{"compound": "SiH₄ on Ir(111) with 2.5 Me-amd nm⁻² preadsorbed", "system": "1.61 nm² cell, Me-amd: N,N'-dimethylacetamidinate", "method": "rev-vdW-DF2", "remark": "this method missed its lab check on clean surfaces; a pose with a barely broken bond is lower; an adsorbed state may be short-lived; only a state on top of the layer, and a chemisorbed one may have been missed; it may split as it lands", "adsorption energy (negative if bound) [eV]": -0.27}
{"compound": "H₂ on the Ru(101̄5) surface at a 2,4-dimethylpentadienyl precoverage of 1.8 nm⁻²", "system": "1.69 nm² cell, dmpd: 2,4-dimethylpentadienyl", "method": "r2SCAN+rVV10//rev-vdW-DF2", "remark": "the same calculation in rev-vdW-DF2 missed its lab check on clean surfaces; an adsorbed state may be short-lived; it may split as it lands", "adsorption energy (negative if bound) [eV]": -0.71}
{"compound": "NH₂ on hydroxyl-covered monoclinic ZrO₂ (1̄11) with μ1-OH, bridging OH and H₂O densities of 2.3, 2.3 and 2.3 nm⁻², respectively", "system": "0.75 intact molecules per nm²", "method": "ωB97M-V//r2SCAN+rVV10", "remark": "not checked against measurements", "adsorption energy (negative if bound) [eV]": -1.00}
{"compound": "MoOCl4 adsorbed on Si-terminated Mo3Si(110) precovered with 17.7 Mo per nm²", "system": "1.35 nm² cell", "method": "rev-vdW-DF2", "remark": "this method missed its lab check on clean surfaces; an adsorbed state may be short-lived; it may split as it lands", "adsorption energy (negative if bound) [eV]": -7.89, "change in adsorption energy from the clean surface (positive if weaker) [eV]": -4.41}
{"compound": "SiH₃(NiPr₂) on aminated m-HfO₂(001) (3.8 bridging NH₂ and 3.8 bridging OH per nm²)", "system": "0.95 intact molecules per nm²", "method": "HSE06-D3//r2SCAN+rVV10", "remark": "not checked against measurements; the surface is metastable, as it has a lower form", "adsorption energy (negative if bound) [eV]": -0.88}
{"compound": "single Cl atom bound to the Si-terminated tetragonal WSi₂(112) slab already carrying 12.1 F adatoms per nm²", "system": "1.24 nm² surface supercell", "method": "r2SCAN+rVV10//rev-vdW-DF2", "remark": "the same calculation in rev-vdW-DF2 missed its lab check on clean surfaces; the surface itself rearranges; the layer rearranges into a higher form than its reference, and a lower one may exist; the layer has a lower arrangement that the search missed; the search may have missed a lower arrangement of the layer; may include a further rebuilding of the surface", "adsorption energy (negative if bound) [eV]": -3.14, "change in adsorption energy from the clean surface (positive if weaker) [eV]": 0.79}
{"compound": "SiF₃CH₃/Pt(111) adsorption system", "method": "RPBE//rev-vdW-DF2", "remark": "the same calculation in rev-vdW-DF2 missed its lab check", "adsorption energy (negative if bound) [eV]": 0.17, "formation energy (against CH4(g), SiH4(g), HF(g) and H2(g)) [eV]": -3.20}
{"compound": "atomic N adsorbed on AlN(10-10), with one NH2 on each top Al and one H on each top N", "system": "areal density of adsorbates: 1.08 nm⁻²", "method": "r2SCAN+rVV10", "remark": "not checked against measurements; at best metastable, as a reacted form is lower in r2SCAN+rVV10", "adsorption energy (negative if bound) [eV]": -0.19, "adsorption energy (against half a free N2 molecule) [eV]": 4.61}
{"compound": "CH3NCCH2 adsorbed on Al/Cu-terminated η2-CuAl(001) (axes b < c < a)", "method": "rev-vdW-DF2", "remark": "this method missed its lab check", "adsorption energy (negative if bound) [eV]": -2.78, "formation energy (against CH4(g), NH3(g) and H2(g)) [eV]": 2.32}
{"compound": "SiHMe3 adsorbed on bare Ta(110)", "system": "coverage 0.81 per nm², intact", "method": "vdW-DF2", "remark": "the same calculation in r2SCAN+rVV10 missed its lab check; at best metastable, as a reacted form is lower in r2SCAN+rVV10", "adsorption energy (negative if bound) [eV]": -0.52}
{"compound": "adsorbed CH₂CNH on Ni–Si-terminated NiSi(010) (lattice constants ordered b < a < c)", "method": "optB88-vdW//rev-vdW-DF2", "remark": "the same calculation in rev-vdW-DF2 missed its lab check", "adsorption energy (negative if bound) [eV]": -2.80, "formation energy (against CH4(g), NH3(g) and H2(g)) [eV]": 1.43}
{"compound": "SiH2(NHtBu)2 adsorbed on hydroxylated wurtzite ZnO(0001), with 5.6 bridging OH per nm²", "system": "coverage 0.69 per nm², intact", "method": "RPBE-D3//r2SCAN+rVV10", "remark": "not checked against measurements; the slab has an unscreened polarization field; a bond of the surface opens", "adsorption energy (negative if bound) [eV]": -2.46}
{"compound": "N₂ on Mo(110) with 10.7 preadsorbed CO per nm²", "system": "1.12 nm² surface supercell", "method": "r2SCAN+rVV10//rev-vdW-DF2", "remark": "the same calculation in rev-vdW-DF2 missed its lab check on clean surfaces; the layer rearranges into a higher form than its reference, and a lower one may exist", "adsorption energy (negative if bound) [eV]": -0.40, "change in adsorption energy from the clean surface (positive if weaker) [eV]": 1.39}
{"compound": "SiMe3(NHSiMe3) adsorbed on fluorinated rutile SnO2(110), with 4.7 terminal F and 4.7 bridging F per nm²", "system": "0.78 intact molecules per nm²", "method": "r2SCAN+rVV10", "remark": "not checked against measurements; the gap nearly closes, so it's sensitive to the cell and method; depends on the slab's thickness", "adsorption energy (negative if bound) [eV]": -1.02}
{"compound": "H2 adsorbed on Si-terminated TaSi2(10-12) precovered with 5.2 Cl per nm²", "system": "1.53 nm² cell", "method": "r2SCAN+rVV10//rev-vdW-DF2", "remark": "the same calculation in rev-vdW-DF2 missed its lab check on clean surfaces", "adsorption energy (negative if bound) [eV]": -0.05, "change in adsorption energy from the clean surface (positive if weaker) [eV]": 0.00}
{"compound": "SiHCl₃ on I-covered, Si-terminated TiSi₂(111) (C54 phase, I coverage 5.9 nm⁻²)", "system": "1.36 nm² surface supercell", "method": "rev-vdW-DF2", "remark": "this method missed its lab check on clean surfaces; the layer has a lower arrangement that the search missed", "adsorption energy (negative if bound) [eV]": -0.38}